Crystal & Symmetry & System & Functional & Density of states within about 0.4 eV of the Fermi level [states/eV per atom] \\
\hline
Ta3TiVC5 & R3m & Va_V× defect, 40-atom supercell & DFT (r2SCAN) & 0.307 \\